Calculated properties

* MnNiSn [P63/mmc, #194]: PBEsol mean density of states in a window of roughly ±0.2 eV centred on EF 0.712 states/eV per atom, near-EF spin polarization -31.61 %, maximum spin magnetic moment on a single atom 3.148 μ_B
* (110) VRh surface [P4/mmm, #123], 15.3 Å slab: BEEF-vdW mean density of states in a window of roughly ±0.2 eV centred on EF 1.120 states/eV per atom
* HfPtSi [P21/m], (010) surface, 7.8 Å film: r2SCAN+SOC mean density of states in a window of roughly ±0.2 eV centred on EF 0.547 states/eV per atom
* Fe4Pt2Pd3 [C2/m, #12]: r2SCAN+rVV10 mean density of states in a window of roughly ±0.2 eV centred on EF 0.645 states/eV per atom, near-EF spin polarization -64.94 %, maximum spin magnetic moment on a single atom 3.352 μ_B
* TaSiC2 [Cm, #8]: rev-vdW-DF2 mean density of states in a window of roughly ±0.2 eV centred on EF 0.321 states/eV per atom
* (10-11) Ru2IrO6 surface [P-3m1, #164], 11.2 Å slab: LDA mean density of states in a window of roughly ±0.2 eV centred on EF 0.378 states/eV per atom
* PtSeTe [P-3m1], sheet, 2 layers: rev-vdW-DF2 mean density of states in a window of roughly ±0.2 eV centred on EF 0.340 states/eV per atom
* ordered W0.5Mo0.5GeSi [P4/mmm, #123]: rev-vdW-DF2 mean density of states in a window of roughly ±0.2 eV centred on EF 0.142 states/eV per atom
* Co2PdSi2 [P4/mbm, #127]: HSE06 mean density of states in a window of roughly ±0.2 eV centred on EF 0.364 states/eV per atom
* Ta2BP [P63/mmc, #194]: MGGAC mean density of states in a window of roughly ±0.2 eV centred on EF 0.195 states/eV per atom
* (101) VW2Cr3 surface [P4/mmm, #123], 11.2 Å slab: r2SCAN mean density of states in a window of roughly ±0.2 eV centred on EF 0.733 states/eV per atom
* HfNb2Si2, thin film exposing the (100) face, thickness ≈ 10 Å, indices referred to the ordered cell, Ta substituted for the outermost Nb: LDA mean density of states in a window of roughly ±0.2 eV centred on EF 0.701 states/eV per atom
* ScTi3 [Cmcm], (001) surface, 4.7 Å film: PBEsol mean density of states in a window of roughly ±0.2 eV centred on EF 1.554 states/eV per atom
* (10-10) La2Ir surface [P-3m1, #164], 7.3 Å slab: MGGAC mean density of states in a window of roughly ±0.2 eV centred on EF 1.240 states/eV per atom
* (100) LaRu2Ge2 surface [I4/mmm, #139], 6.4 Å slab: LDA mean density of states in a window of roughly ±0.2 eV centred on EF 0.797 states/eV per atom
* (100) Ti2NbAl3 surface [Cmmm, #65], 9.9 Å slab: PBEsol mean density of states in a window of roughly ±0.2 eV centred on EF 0.801 states/eV per atom
* (010) Au4GeBi2 surface [P21/m, #11], 9.2 Å slab: WC mean density of states in a window of roughly ±0.2 eV centred on EF 0.389 states/eV per atom
* (010) HfNb2P surface [Cmcm, #63], 9.8 Å slab: r2SCAN+SOC mean density of states in a window of roughly ±0.2 eV centred on EF 0.779 states/eV per atom
* CdCoOS [P4/nmm, #129]: HSE06 mean density of states in a window of roughly ±0.2 eV centred on EF 0.114 states/eV per atom, near-EF spin polarization 44.33 %, maximum spin magnetic moment on a single atom 2.472 μ_B
* Au4Ag3Al [P4/mmm], (110) surface, 6.3 Å film: PBEsol (remark: doubtful) mean density of states in a window of roughly ±0.2 eV centred on EF 0.301 states/eV per atom
* (100) EuRh2Ge2 surface [I4/mmm, #139], 8.2 Å slab: HSEsol mean density of states in a window of roughly ±0.2 eV centred on EF 0.324 states/eV per atom, near-EF spin polarization 11.89 %, maximum spin magnetic moment on a single atom 6.991 μ_B
* NbV6Mo2, thin film exposing the (001) face, thickness ≈ 9 Å, indices referred to the ordered cell: PBEsol mean density of states in a window of roughly ±0.2 eV centred on EF 1.382 states/eV per atom
* Mn3Sb2 [R-3m, #166]: vdW-DF-cx+SOC mean density of states in a window of roughly ±0.2 eV centred on EF 0.636 states/eV per atom, maximum spin magnetic moment on a single atom 2.017 μ_B, largest magnitude of the atomic orbital moment μL 0.039 μ_B
* (110) RhNi3Al4 surface [P4/mmm, #123], 10.2 Å slab: HSE06 mean density of states in a window of roughly ±0.2 eV centred on EF 0.350 states/eV per atom
* (10-10) Ca2Pd3Sb surface [P63/mmc, #194], 9.7 Å slab: LDA (remark: doubtful) mean density of states in a window of roughly ±0.2 eV centred on EF 0.493 states/eV per atom
* (10-10) TiNbSi surface [P-62m, #189], 17.6 Å slab: r2SCAN+D3(BJ) mean density of states in a window of roughly ±0.2 eV centred on EF 0.609 states/eV per atom
* LaRhSn3 [I4mm], (100) surface, 9.5 Å film: optPBE-vdW mean density of states in a window of roughly ±0.2 eV centred on EF 0.496 states/eV per atom
* (100) Hf2Zn2Ga surface [P4/mbm, #127], 12.8 Å slab: PBEsol mean density of states in a window of roughly ±0.2 eV centred on EF 0.648 states/eV per atom
* Ti3Ru2 [P4/mmm], (110) surface, 4.3 Å film: HSE06 mean density of states in a window of roughly ±0.2 eV centred on EF 0.512 states/eV per atom
* (001) PtNiZn3 surface [C2/c, #15], 8.6 Å slab: WC mean density of states in a window of roughly ±0.2 eV centred on EF 0.400 states/eV per atom
* V5Ni [Cmmm], (010) surface, 6.0 Å film: PBEsol mean density of states in a window of roughly ±0.2 eV centred on EF 1.913 states/eV per atom
* Pd3Se2 [Cmcm, #63]: HISS mean density of states in a window of roughly ±0.2 eV centred on EF 0.456 states/eV per atom